Computed values

Task: estimate the r2SCAN result for a Ga atom (bonded to 5 O; 3.82 Å from the defect) at interstitial H (charge +1; as a hydroxyl; nearest metals Zn at 2.3 Å, In at 2.7 Å, In at 2.7 Å, In at 2.8 Å and Zn at 3.0 Å) in InGaZnO4 (amorphous, quench rate = 3 K/ps) (remark: such values missed their lab check; a learned potential made the glass).
Answer: C_Q(⁷¹Ga) -15.4 MHz and asymmetry parameter of the nuclear quadrupole interaction 0.30